Calculated properties

- Cd3F2BrCl3 in Fmm2: optB88-vdW energy of mixing from Cd3F2Br4 and Cd3F2Cl4 in the I4/mmm structure -1.080 meV/atom